Computed values

1. fourth transition structure for aqueous-phase cleavage of Hf-O in Hf(OH)3-OHf(OH)3 by H3PO4, as a cluster model of HfO2, 1 further explicit water, etchant at 1 mol/L, a path on which the metal first binds the new group; at this point: Hf-O breaks: B3LYP-D4/C-PCM d(Hf–O) for the bond to the leaving group 3.153 Å, imag. freq. (abs. value) 90 1/cm
2. transition structure of the aqueous acid hydrolysis (H3O⁺) of Hf-O in the Hf(OH)3-OHf(OH)3 model cluster of HfO2, 6 further explicit waters, etchant at 1 mol/L, hydrolysis; at this point: Hf-O breaks: B3LYP-D4/C-PCM d(Hf–O) for the bond to the leaving group 2.996 Å, imag. freq. (abs. value) 76 1/cm
3. vapor-phase conversion of Hf(CH3O)4 and AlCl3 into Hf(CH3O)3Cl and Al(CH3O)Cl2 by exchange of ligands: ωB97X-D3(BJ) reacting Hf-O bond length in reactant 1 1.93 Å, Hf–O Mayer bond order in the first reactant (reacting bond) 0.98, Hirshfeld charge of Hf in the first reactant 0.88 e, length of the reacting Al–Cl bond in the second reactant 2.07 Å, MBO of the reacting Al–Cl bond in reactant 2 1.27, Hirshfeld atomic charge q(Al) in the second reactant 0.54 e
4. second transition state in the aqueous cleavage of the Hf-O bond of Hf(OH)3-OHf(OH)3 (a cluster model of HfO2) by NH2OH (by its O), 3 further explicit waters, etchant at 1 mol/L, a path on which the metal first binds the new group; at this point: Hf-O breaks: B3LYP-D4/C-PCM d(Hf–O) for the bond to the leaving group 3.356 Å, imag. freq. (abs. value) 81 1/cm
5. gas-phase reaction Hf(CH3O)(MeCp)2(CH3) + cyclo[CH2SiH2CH2SiH2] → Hf(CH2SiH2CH2SiH2OCH3)(MeCp)2(CH3), second reactant: a molecular model of a carbosilane ring of two Si; surface modeled: a low-k organosilicate: ωB97X-D3(BJ) reacting Hf-O bond length in reactant 1 1.95 Å, Hf–O Mayer bond order in the first reactant (reacting bond) 1.03, Hirshfeld charge of Hf in the first reactant 0.56 e, length of the reacting Si–C bond in the second reactant 1.89 Å, MBO of the reacting Si–C bond in reactant 2 1.03, Hirshfeld charge q(Si) at the reaction centre of the second reactant 0.34 e
6. gas-phase reaction Hf(OH)3Cl + H2O → Hf(OH)4 + HCl: ωB97X-D3(BJ) new Hf–O bond length in the first product 1.93 Å, Mayer bond order of the new Hf-O bond in the first product 0.99, Hirshfeld charge q(Hf) in the first product 0.88 e, d(H–Cl) of the new bond in the second product 1.28 Å, Mayer's bond order for the new hydrogen-chlorine bond in the second-listed product 0.99